compound	system	theory	remark	⁶⁷Zn quadrupolar coupling constant C_Q [MHz]
low-density non-crystalline InGaZnO4 (mass density 4.75 g/cm³)	Zn atom (bonded to 4 O; 3.73 Å from the defect) at an O vacancy holding one H (charge +1; as H on metal; the missing O was bonded to 2 In and 1 Ga; nearest metals Ga at 1.9 Å, In at 2.1 Å, In at 2.5 Å, Ga at 3.3 Å and In at 3.7 Å)	HSE06 on r²SCAN geometries	such values missed their lab check; a learned potential made the glass	-22.8